Simulation summary

At the r2SCAN level, (100) cleavage through a layer of substitutional Pd on Mo sites in Mo (space group Im3̄m, cubic) (Pd in the uncleaved crystal, Pd areal density 2.52 nm⁻², i.e. 1 per 4 primitive 2D cells, uncharged cell, interlayer spacing 1.58 Å at the cut) (remark: r2SCAN probably overstates the clean faces' magnetism) shows a Bader charge of Pd of -0.86 e, a shortest Pd-Mo distance of 2.774 Å and an expansion normal to the sheet of -0.01 Å.

According to r2SCAN, vacancy-assisted Pd migration in RuSi (space group Pm3̄m, cubic) (substituting for Si, as a complex with a vacant Si site) has a Bader charge of Pd (at the transition state) of -0.22 e, a magnetic moment of Pd (at the transition state) of 0 μB, a relaxation volume (at the transition state) of 5.8 Å³ and a shortest Pd-Ru distance (at the transition state) of 2.40 Å.

According to r2SCAN, cleavage through a sheet of Pd on Rh sites in the (111) plane of Rh (space group Fm-3m) (4.0 Pd per nm² or 1 per 4 primitive cells of the plane, neutral cell, cut between atomic planes 2.19 Å apart, with Pd on the relaxed surface after cleaving) (remark: r2SCAN probably overstates the clean faces' magnetism) has a Bader charge of Pd of -0.10 e, a shortest Pd-Rh distance of 2.691 Å and a height of Pd above the outermost host atom of 0.14 Å.